First-principles data

Within DFT (PBEsol), Nb2O5 (diniobium pentoxide) in C2/m (-0.8% uniaxial deformation along [100]) (remark: without LO-TO splitting) is found to have a highest optical phonon frequency at Γ of 951 cm^-1. When unstrained Nb2O5 (N, C2/m) is measured, the highest zone-centre phonon is 995 cm⁻¹ (298 K).
L12 Fe3Ga in Pm-3m (+2% biaxial strain in the (001) plane) was studied in optB86b-vdW (remark: without LO-TO splitting), where its highest optical phonon frequency at Γ equals 298 cm^-1.
HfTiN2S in I4mm (under biaxial strain of +1% in the (001) plane, other dimensions fixed) was studied in r2SCAN meta-GGA (remark: without LO-TO splitting), where its highest optical phonon frequency at Γ equals 655 cm^-1.
RbIrTe2 in P6_3/mmc was studied in DFT (PBEsol) (remark: without LO-TO splitting), where its highest optical phonon frequency at Γ equals 180 cm^-1.
Within DFT (PBEsol), In3Al2P3As2 in R3m (at 1.5 GPa) (remark: without LO-TO splitting) is found to have a highest optical phonon frequency at Γ of 440 cm^-1.
Within DFT (PBEsol), SnS (stannous sulfide) in Fm-3m (lattice parameters set to ZnS values) (remark: without LO-TO splitting) is found to have a highest optical phonon frequency at Γ of 286 cm^-1.
Zr6CdGa in Pm-3 was studied in DFT (PBEsol) (remark: without LO-TO splitting), where its highest optical phonon frequency at Γ equals 249 cm^-1.
BaAsBS4 in C2/m was studied in SevenNet-0 (machine-learned potential) (remark: without LO-TO splitting), where its highest optical phonon frequency at Γ equals 855 cm^-1.
Mo3Ru in Immm was studied in SevenNet-l3i5 (machine-learned potential) (remark: without LO-TO splitting), where its highest optical phonon frequency at Γ equals 197 cm^-1.
Within PET-MAD-S 1.6+D3(BJ) (machine-learned potential), Mg3SeTe2 in I-4m2 (remark: without LO-TO splitting) is found to have a highest optical phonon frequency at Γ of 312 cm^-1.
Within r2SCAN+D4, ordered CaHg0.5Zn0.5S2 in R3m (remark: without LO-TO splitting) is found to have a highest optical phonon frequency at Γ of 352 cm^-1.
Within MEAM (force field), FeMn4 in I4/m (lattice parameters set to FeNi4 values) (remark: without LO-TO splitting) is found to have a highest optical phonon frequency at Γ of 248 cm^-1.
Within N12, FrRbK2OI2 in I4mm (remark: without LO-TO splitting) is found to have a highest optical phonon frequency at Γ of 279 cm^-1.
ordered In0.2Ga0.6Al0.2Sb in R3m ((0001) in-plane biaxial strain of -2%) was studied in r2SCAN meta-GGA (remark: without LO-TO splitting), where its highest optical phonon frequency at Γ equals 328 cm^-1.
Within GFN1-xTB (tight binding), ordered In0.4Ga0.4Al0.2P in I-4m2 (remark: without LO-TO splitting) is found to have a highest optical phonon frequency at Γ of 389 cm^-1.
K3La3S3Te2Se in Cm was studied in r2SCAN meta-GGA (remark: without LO-TO splitting), where its highest optical phonon frequency at Γ equals 214 cm^-1.
Within DFT (PBEsol), ScPtZn in I4mm (remark: without LO-TO splitting) is found to have a highest optical phonon frequency at Γ of 277 cm^-1.
Ta4NiIr7 in C2/m (-2% biaxial strain in the (001) plane) was studied in r2SCAN meta-GGA (remark: without LO-TO splitting), where its highest optical phonon frequency at Γ equals 223 cm^-1.
Within AM05, SnZrBr6 in R-3 (remark: without LO-TO splitting) is found to have a highest optical phonon frequency at Γ of 194 cm^-1.
SnGeSiO6 in P312 ((0001) in-plane biaxial strain of -3%) was studied in SevenNet-l3i5 (machine-learned potential) (remark: without LO-TO splitting), where its highest optical phonon frequency at Γ equals 766 cm^-1.
ZrSe2I2 in C2/m ((001) in-plane biaxial strain of +2%) was studied in MACE-MPA-0+D3(BJ) (machine-learned potential) (remark: without LO-TO splitting), where its highest optical phonon frequency at Γ equals 282 cm^-1.
Within r2SCAN meta-GGA, AuGeSb in P2_13 (remark: without LO-TO splitting) is found to have a highest optical phonon frequency at Γ of 201 cm^-1.
Within BLYP, Sr2AuP in R3m (remark: without LO-TO splitting) is found to have a highest optical phonon frequency at Γ of 212 cm^-1.
Ca2CdZn2Te5 in I-4m2 was studied in PET-MAD-S 1.6 (machine-learned potential) (remark: without LO-TO splitting), where its highest optical phonon frequency at Γ equals 253 cm^-1.
Within N12, MgHg4STe4 in I-4m2 (remark: without LO-TO splitting) is found to have a highest optical phonon frequency at Γ of 268 cm^-1.
Within HSE06 hybrid DFT, FePt2Ni in P4/mmm ((001) in-plane biaxial strain of -0.5%) (remark: without LO-TO splitting) is found to have a highest optical phonon frequency at Γ of 246 cm^-1.
Within DFT (PBEsol), Fe2Ni2Al in R-3m (remark: without LO-TO splitting) is found to have a highest optical phonon frequency at Γ of 353 cm^-1.
Au2CdSiSe3Te in Cm was studied in r2SCAN meta-GGA (remark: without LO-TO splitting), where its highest optical phonon frequency at Γ equals 395 cm^-1.
Within HSE06 hybrid DFT, Li3PS4 (lithium tetrathiophosphate) in P-43m (remark: without LO-TO splitting) is found to have a highest optical phonon frequency at Γ of 547 cm^-1.
Within rVV10, SbSeCl in P2_1/m (lattice parameters set to AsSeCl values) (remark: without LO-TO splitting) is found to have a highest optical phonon frequency at Γ of 235 cm^-1.
Li2ZnF4 in I4/mmm was studied in PET-MAD-S 1.6 (machine-learned potential) (remark: without LO-TO splitting), where its highest optical phonon frequency at Γ equals 611 cm^-1.
Within HSE03, Al5N2P3 in R3m (remark: without LO-TO splitting) is found to have a highest optical phonon frequency at Γ of 757 cm^-1.